DFT results

Formula; Symmetry; System; Functional; Remark; Result
α-Al2O3; R-3c; Cl on O's site next to a vacancy of O, in its lowest form at each charge; DFT-r2SCAN; not checked against measurements; relaxation volume in charge state 0 13.9 Å³
a-SiO2 (4.1 OH/nm²); -; band of the O-H stretch of OH bonded to Si (one mode per cell) at the reacting site after the step O-H* + SiH3(NiPr2) → O-SiH3* + HNiPr2, 1.5 nm² cell; DFT-PBEsol; "not checked against measurements; one small patch, and a learned potential made the glass; the product may have lower forms; rough, from few k-points"; total in-plane IR intensity per cell (both components added) 850 km/mol
*Al(CH2CHCH2)I → *Al(CH2CHCH2) + *I on the Al/Rh-terminated RhAl(110) facet; -; -; RPBE//rev-vdW-DF2; this method puts whole depositions too far uphill; ΔE_rxn (species adsorbed separately) -0.52 eV
the gas-phase reaction InCpMe2 → InMe2 + Cp; -; -; ωB97M(2)//PBE0-D3(BJ); not checked against measurements; enthalpy of bond dissociation at 298 K 264.4 kJ mol⁻¹
gaseous AgI; -; name: silver monoiodide; PBE0-D3(BJ)//ωB97X-D3(BJ); "not checked against measurements; includes a large, rough spin-orbit shift"; adiabatic ionization potential 8.62 eV
bare (0001)-oriented β-Si3N4 surface; -; "surface N atom (bonded to N and 2 Si; 1.9 Å below the adsorbate-free surface's top heavy atom) beside adsorbed atomic O, coverage 0.67 per nm²"; HSE06 ΔSCF on r²SCAN+rVV10 geometries; "its lab check passed, but had no case like this; the surface is metastable, as it has a lower form; a bond of the surface opens"; "N 1s XPS peak position on a binding-energy scale zeroed at the adsorbate-free surface's vacuum level and calibrated with one measured line 403.60 eV; N 1s binding energy shift relative to the substrate peak 0.94 eV"
single Pd adatom supported on a WSe2 monolayer sheet; -; unreacted with the surface; DFT-PBEsol; the same calculation in r2SCAN+rVV10 missed its lab check; adatom binding energy Eb, free-atom reference (positive = bound) 2.39 eV
platinum silicide; Pnma; suspended 0.62 nm diameter [001]-oriented nanowire, 12 atoms per repeat, as Pt6Si6, 300 K, current along the wire; PBEsol on rescaled r²SCAN geometries; "not checked against measurements; partly reconstructed from the ideal cut; gapped, so only thermal carriers conduct and the value is very unsure"; "ballistic conductance 0.242 G₀; ballistic conductance normalised to cross-sectional area 0.0623 ×10¹⁵ S/m²; ballistic conductance per unit area normalised by its bulk value 0.157; conductivity relative to bulk at the same constant relaxation time 0.0300"
single Co atom adsorbed on Ta(110); -; -; RPBE; "the same calculation in r2SCAN+rVV10 missed its lab check on barriers; functionals disagree on its spin"; ΔE_hop, easy direction 0.515 eV
Cl on the Ru site at the coincidence interface between RuAl(110) and N-terminated TiN(111); -; substituting on the most compressed Ru site, one solute atom per 1.64 nm², matched at 13:21 surface cells, rotated by 11.3°, TiN strained by 1.7% and -1.2%; DFT-r2SCAN; "not checked against measurements; an idealized interface, with no sites tried inside the TiN"; solute binding energy relative to a substitutional site in bulk RuAl, negative if bound -1.39 eV
the gas-phase dissociative electron attachment e⁻ + InH2 → InH + H⁻; -; -; ωB97M-V//ωB97X-D3(BJ); not checked against measurements; thermochemical threshold at 0 K 0.69 eV
pair of neutral H and Au atoms in vacuum; -; lowest electronic state found, classical scattering by the repulsive part of the potential, by centre-of-mass energy; scalar-relativistic PBE0; not checked against measurements; "diffusion cross-section Q⁽¹⁾ at E = 100 eV 1.17 Å²; diffusion cross-section Q⁽¹⁾ at E = 300 eV 0.597 Å²; diffusion cross-section Q⁽¹⁾ at E = 1000 eV 0.235 Å²; diffusion cross-section Q⁽¹⁾ at E = 3000 eV 0.0868 Å²"